First-principles data

According to r2SCAN, CaZnSn2P4 (I-4) has an electron effective mass for density of states calculations of 0.14 m_e, an electron effective mass in the lightest direction of 0.15 m_e, an effective electron mass m_n* in the direction of largest mass of 0.16 m_e, an energy separation to the next conduction band at the CBM of 0.62 eV, a hole density-of-states effective mass of 2.28 m_e and a m_h* along the lightest direction of 1.20 m_e.